First-principles data

Formula, System, Method, Remark, C_Q(¹⁷O) [MHz]
amorphous Ga-Zn mixed oxide with a molar Ga-to-Zn ratio of 1:1, "O atom (bonded to 1 Ga and 2 Zn at 1.83 to 1.98 Å), sample 3, generated by quenching, no defect introduced", r2SCAN with semicore states, such values missed their lab check; a learned potential made the glass, 3.21